Simulation summary

Cr3Si-type Mo$_3$Si
functional: HSE
enthalpy of formation: -0.34 eV per atom
measured: formation enthalpy = -116.3 kJ/mol (cubic, 298 K)

NaAg$_2$GaCl$_6$ (R3, #146)
functional: r2SCAN+SOC
CBM effective mass: 0.43 m_0

hexagonal CsMgCl$_3$
functional: r²SCAN
remark: without LO-TO splitting
ω$_{max}$(Γ): 382 1/cm

CuAu-ordered CuAlSe2 (P-4m2)
functional: rev-vdW-DF2
enthalpy of formation: -0.54 eV per atom